Computed values

## TaSiC2 (space group Pm), -2.25% uniaxial strain along [001]
revPBE results
density of states within about 0.4 eV of the Fermi level: 0.336 states/eV per atom

## Lu2Bi2AsCl (space group P3m1), at 4 GPa
r2SCAN+D3(BJ) results
density of states within about 0.4 eV of the Fermi level: 0.579 states/eV per atom